Task: estimate the r²SCAN result for NiSb2U in P4/nmm (remark: not the ground state).
Answer: average DOS within approximately ±0.2 eV of the Fermi level 0.713 states/eV per atom, spin polarization near EF 35.46 % and highest spin magnetic moment among all atomic sites 2.336 Bohr magnetons

Q: What does PET-OMAD-S (machine-learned potential) give for Al2As4Ga5P3 in R3m?
A: The softest optical mode frequency at q = 0 (negative if unstable) is 35.48 cm-1.

Task: estimate the LDA result for AlCo3 in Pm-3m (+3% biaxial strain in the (001) plane, other dimensions held).
Answer: magnetic moment 0.94 μB per atom

Task: estimate the HISS result for Ni8B3C in P422 (+2.4% biaxial strain in the (110) plane, other dimensions held).
Answer: calculated energy gap 0.00 eV

Q: What does rev-vdW-DF2 give for GaIn5Se6 in Cm?
A: The mean atomic volume is 29.0 Å3/atom.

Task: estimate the r²SCAN+rVV10 result for Br2Cr2OS in Pmmn.
Answer: harmonic average of the effective mass of holes over crystal directions 0.955 m_e and highest spin magnetic moment among all atomic sites 2.756 Bohr magnetons

Task: estimate the MS1 result for Na2ZrSeO6 in R-3 (+2% biaxial strain in the (0001) plane, other dimensions held).
Answer: E_strain 7.485 meV per atom and average in-plane normal stress (+ tensile, − compressive) 6.435 GPa

Task: estimate the GGA-PBEsol result for CsGaSe2 in C2/c.
Answer: softest optical mode frequency at q = 0 (negative if unstable) 26.52 cm-1, mean high-frequency relative permittivity 4.580 and orientationally averaged refractive index in the long-wavelength limit 2.140

Task: estimate the PET-MAD-S 1.6 (machine-learned potential) result for Hg2MgSe6Zn3 in Pmm2.
Answer: heat of formation -0.75 eV per atom

Task: estimate the SevenNet-l3i5 (machine-learned potential) result for perovskite KNiF3 in Pm-3m (-1.5% biaxial strain in the (001) plane).
Answer: mean atomic volume 13.3 Å3/atom

Q: What does r²SCAN give for Pt6SnTi in P4/mmm?
A: The K0 is 234 GPa.

Q: What does SevenNet-0 (machine-learned potential) give for Ag5Pt in C2/m?
A: The softest optical mode frequency at q = 0 (negative if unstable) is 53.55 cm-1.